DFT results

| compound | system | method | remark | isotropic hyperfine coupling constant of ¹⁷⁷Hf [MHz] | dipolar ¹⁷⁷Hf hyperfine coupling constant T (A∥ = a_iso + 2T) [MHz] |
|---|---|---|---|---|---|
| monoclinic HfO2 | Nb(Hf)-S(O) pair, charge 0, spin 1/2, on the O site with 3 Hf at a mean 2.08 Å, about C1 symmetry, nucleus: Hf with 6 O at 2.04 to 2.34 Å and 1 S at 2.38 Å, 4.41 Å from the atom with the most spin | r²SCAN on HSE06 geometries | hardly checked against measurements for such a metal; the isotropic part lacks core polarization | 21.6 | 1.27 |